Within r2SCAN and r2SCAN+rVV10, cesium tetrathiotungstate (Cs2WS4) [Pnma] is found to have a static dielectric constant ε0 of 6.3.